At the TASK level, NaAgMgSiTe4 (No. 82) shows an electron band mass of 0.88 m₀.

According to HSE06, Lu2ScInGaN5 (No. 44) has a highest Γ-point phonon frequency of the simulation cell of 654.7 cm⁻¹.

According to LDA, Co2AuCu (P4/mmm) has a net magnetic moment μ of 0.88 μB per atom.

At the AM05 level, BaSr4Te5 (C2/m) (remark: doubtful: it includes the strain energy of another functional's geometry) shows an E_f of -1.71 eV/atom.